PBEsol gives tetragonal LaFeSi in P4/nmm a DOS near EF (about ±0.4 eV) of 0.826 states/eV per atom.